Calculated properties

r2SCAN gives Hf$_{6}$CoAl$_{2}$ (space group P$\bar{6}$2m, #189) a formation energy per atom of -0.33 eV/atom.
r2SCAN predicts that RaBaNi$_{2}$O$_{6}$ (space group P$\bar{6}$m2, #187) has a formation energy per atom of -1.92 eV/atom.
r2SCAN+rVV10 gives TlVO$_{3}$ (thallium metavanadate) (space group Cm, #8) a formation energy per atom of -2.05 eV/atom.
r2SCAN gives Ba$_{3}$VPt$_{4}$ (space group I$\bar{4}$3m, #217) a formation energy per atom of -0.47 eV/atom.
r2SCAN predicts that K2SrZrF8 (space group I4/mmm) has a formation energy per atom of -3.78 eV/atom.
r2SCAN+rVV10 gives IrBr$_{3}$ (iridium(III) bromide) (space group C2/m, #12) a formation energy per atom of -0.39 eV/atom. In experiments on IrBr3 (C2/m), the formation enthalpy is -33.1 kcal/mol (298 K).
r2SCAN predicts that LiAl(CN2)2 (space group C2/m) has a formation energy per atom of -0.62 eV/atom.
r2SCAN predicts that Li$_{2}$PtSi (space group P4/nmm, #129) has a formation energy per atom of -0.57 eV/atom.